DFT results

HSE06 gives interstitial C near the interface of nitrided SiO2 on the polar faces of 4H-SiC (0.4 Å into the 4H-SiC from interface 1, the Si face, (0001), of 4H-SiC against nitrided SiO2, bonded to 4 Si at charge +2, bonded to 4 Si at charge -2) (remark: one site in one model; the defect moves or rebonds away from this site; this method missed its lab check) a +1/0 CTL referenced to the 4H-SiC VBM of 1.33 eV, an E<sub>CBM</sub> − ε(+1/0) in 4H-SiC of 1.80 eV, an ε(+1/0) − E<sub>VBM</sub>, a-SiO<sub>2</sub> of 3.85 eV, an energy from the +1/0 transition level up to the amorphous SiO<sub>2</sub> CBM of 3.63 eV, a 0/-1 CTL referenced to the 4H-SiC VBM of 2.16 eV and an E<sub>CBM</sub> − ε(0/-1) in 4H-SiC of 0.97 eV.